At the PBEsol level, TiWO5 [#38] shows a DOS within ~0.2 eV of EF of 0.084 states/eV per atom. At the PBE level, Ta2NbCN2 [#6] (under biaxial strain of +3% in the (100) plane) shows a length of lattice vector a of 5.180 Å, a unit cell dimension b of 3.023 Å, a cell length c of 5.459 Å, a ρ_calc of 11.18 g cm⁻³, a nearest-neighbor distance averaged over all atoms of 2.110 Å and a shortest center-to-vertex distance in the N coordination polyhedron of 2.039 Å. At the PET-OMat-S (machine-learned potential) level, FeB-type titanium monosilicide [#62] (-0.5% [010] uniaxial strain) shows an average volume per atom of 15 Å³/atom. According to PBE, La5YO9 [#156] (under biaxial strain of -1.2% in the (0001) plane) has a strain perpendicular to the (0001) plane of 1.407 %. According to HSE06@PBE, LiNbO2 [P63/mmc] (at 3 GPa) has a calculated VBM–CBM gap of 2.4 eV. At the PBE+D3(BJ) level, WMoS3Se [#156] (under biaxial strain of -0.8% in the (0001) plane) shows a strain-induced change in total energy of 2.157 meV/atom and an avg. in-plane stress (+ = tension) of -2.276 GPa. At the PBE level, Si3CO8 [#5] (remark: without LO-TO splitting) shows an ω_max(Γ) of 1162 cm^-1. According to LDA, LiAgS [#216] has a CBM effective mass of 0.10 m_e. According to LAK, MgZn5Se3Te3 [#156] has a calculated direct band gap of 1.505 eV. According to PBE, In2CS [P3m1] has an average volume per atom of 21 Å³/atom. At the PBEsol level, Mg6ZnO7 [R-3m] shows a calculated direct band gap of 3.239 eV. According to PET-OMAD-S (machine-learned potential), Sc4AlInN6 [#5] has an average volume per atom of 11 Å³/atom.